Within DFT-HSE06, Cd at the Y position (CdY) in ThSi2-type YSi2 (I41/amd, no. 141) (site fraction 1/18) is found to have a density of states within about 0.4 eV of the Fermi energy of 0.355 states/eV per atom.
Within HSE12s, Ga at the In position (GaIn) in In2Pd4Mg3 (P-3m1, no. 164) (site fraction 1/8) is found to have a density of states within about 0.4 eV of the Fermi energy of 0.307 states/eV per atom.
Within DFT-PBEsol, CuLaCa2 (P4mm, no. 99) is found to have a density of states within about 0.4 eV of the Fermi energy of 1.144 states/eV per atom.
Al substituting for In (12-fold site) in YAgIn5 (P4/mmm) (10% Al) was studied in DFT-PBEsol, where its density of states within about 0.4 eV of the Fermi energy equals 0.399 states/eV per atom.
Within optB88-vdW, a neutral Nb antisite on the As site (NbAs) in Nb2TiAs (P1, no. 1) (cell size N_atoms = 32) is found to have a density of states within about 0.4 eV of the Fermi energy of 0.889 states/eV per atom.
Ag at the Co position (AgCo) (next to 1 Co, 2 Fe, 7 Ni and 2 Pd) in Ni9PdCo3Fe3 (Pm, no. 6) (site fraction 1/6) was studied in r2SCAN+rVV10, where its density of states within about 0.4 eV of the Fermi energy equals 0.769 states/eV per atom, its spin polarisation near the Fermi level equals -65.57 %, its total spin moment per cell equals 40.28 μ_B and its largest atomic spin magnetic moment equals 3.143 μ_B.
Within AM05, Pd at the Nb position (PdNb) in L12 Ru3Nb (Pm-3m, no. 221) (site fraction 1/8) is found to have a density of states within about 0.4 eV of the Fermi energy of 1.124 states/eV per atom.
Within DFT-PBEsol, Li on a lattice site (LiRu) in hexagonal close-packed Ru (site fraction 1/36) is found to have a density of states within about 0.4 eV of the Fermi energy of 0.818 states/eV per atom.
Y substituting for Ca in Ca6VO8 (Fm-3m) (1 in 12) was studied in DFT-PBEsol (remark: doubtful: the average over energy may be far from the value at the Fermi level itself, and can even change the other way), where its density of states within about 0.4 eV of the Fermi energy equals 0.257 states/eV per atom.
A neutral vacant N site (VN) (site 4 of 6) in W2TaN3 (P3m1, no. 156) (cell size N_atoms = 48) was studied in DFT-r2SCAN, where its density of states within about 0.4 eV of the Fermi energy equals 0.520 states/eV per atom.
Within DFT-PBEsol, Sr at the Y position (SrY) in C15 Co2Y (25% Sr-doped) is found to have a density of states within about 0.4 eV of the Fermi energy of 1.202 states/eV per atom, a spin polarisation near the Fermi level of -59.68 %, a total spin moment per cell of 8.222 μ_B and a largest atomic spin magnetic moment of 1.270 μ_B.
Within DFT (LDA), ScInTe2 (R3m) (remark: doubtful: the average over energy may be far from the value at the Fermi level itself, and can even change the other way) is found to have a density of states within about 0.4 eV of the Fermi energy of 0.238 states/eV per atom.
Sb at the Bi position (SbBi) in Sc4GeCBi (P21/m, no. 11) (site fraction 1/4) was studied in DFT-r2SCAN, where its density of states within about 0.4 eV of the Fermi energy equals 0.589 states/eV per atom.
Within HSE12, Ta at the Mo position (TaMo) (site 2 of 2) in MoN (P63/mmc, no. 194) (site fraction 1/16) is found to have a density of states within about 0.4 eV of the Fermi energy of 0.262 states/eV per atom.
As at the Ge position (AsGe) (4-fold site) in ZnRh4La2Ge3 (C222, no. 21) (site fraction 1/9) was studied in DFT-r2SCAN, where its density of states within about 0.4 eV of the Fermi energy equals 0.549 states/eV per atom.
Within r2SCAN+SOC, I at the Te position (I(Te)) in VSiTe (P4/nmm, no. 129) (site fraction 1/8) is found to have a density of states within about 0.4 eV of the Fermi energy of 0.574 states/eV per atom.